First-principles data

compound, case, theory, remark, ω_harm [cm-1]
2×1-reconstructed (100) face of germanium with each row consisting of identically oriented SH–Ge–Ge–H dimers, "band of the skeletal bend at Mo bonded to Cl, two O and S (one mode per cell) at the reacting site after the step S-H* + MoO2Cl2 → S-MoO2Cl* + HCl, lateral cell size 1.3 nm²", PBEsol, the product may have lower forms, 302